DFT results

formula	space group	method	remark	highest-frequency Γ mode without LO–TO splitting [cm^-1]
Ni2AuPb	Fm-3m	LDA	without LO-TO splitting	184